O-deficient site (V_O) with 2 F added, close to the a-HfO2/a-SiO2 interface, 2.7 Å into the a-HfO2 from interface 1 by HISS (remark: one site in one model; includes a wider rearrangement of the stack; involves a charge at which the stack's own anions bond to each other; the same calculation in HSE06 missed its lab check) → transition level above valence band of amorphous HfO2 (+2/0) 1.60 eV